compound	symmetry	theory	calculated band gap Eg [eV]
FeLiBr₄	No. 82	r²SCAN+U+rVV10	2.17